{"formula": "4H-SiC", "case": "oxygen in an interstitial position (O_i), 4H polytype, neutral, averaged over directions", "xc": "r2SCAN + T-matrix and Boltzmann transport", "remark": "this method missed its lab check; rough, as an atom is too loosely held to be harmonic; its structure depends on the supercell's size", "lattice thermal conductivity (LTC) with 1 × 10^17 defects/cm^3 at T = 300 K [W m-1 K-1]": 428, "lattice thermal conductivity at 300 K for a defect concentration of 1 × 10¹⁸ cm⁻³ [W m-1 K-1]": 423, "phononic thermal conductivity at 300 K with 1 × 10¹⁹ defects per cubic centimetre [W m-1 K-1]": 390, "κ_latt(300 K) at a defect concentration of 1×10²⁰ cm⁻³ [W m-1 K-1]": 270, "k_L (300 K, defect conc. 1e21 cm⁻³) [W m-1 K-1]": 118}